Formula; Symmetry; Case; experimental value; Functional; Result
MgHgCd2Te4; I-42m; (101) surface; -; r2SCAN+rVV10; E_surf 0.48 J/m2
dolomite CaMgC2O6; -; -; bulk modulus 94.9 GPa (dolomite); r2SCAN+rVV10; bulk modulus 103 GPa
RhGeTe4; C2/m; scheme: MBD-FI, parts: layers; -; HSE06+MBD-FI (on r2SCAN+rVV10's structures, with its gain from restacking); exfoliation energy E_exf from HSE06 with the MBD-FI dispersion correction 30.33 meV/Å^2
monoclinic Ga2Se3; -; neutral Se vacancy (V_Se); -; r2SCAN meta-GGA; change in net spin moment caused by a single vacancy 0.00 Bohr magnetons
LaAsS; Pnma; -; -; r2SCAN, at 300 K with vibrations; phonon-corrected volume V at 300 K from the r2SCAN meta-GGA 24.32 Å³/atom
tetragonal In4YCa3; P4/mmm; (110) facet; -; r2SCAN meta-GGA; work function φ 3.45 eV
C40 TiSi2; P6_222; (22-43) facet; TiSi2 (Fddd): work function 3.95 eV; r2SCAN meta-GGA; work function φ 4.15 eV
Zn16Ti16O47S; P1; -; -; r2SCANh; "volumetric mass density 5.21 g cm⁻³; E_hull (compound itself excluded from the hull) 69 meV atom⁻¹"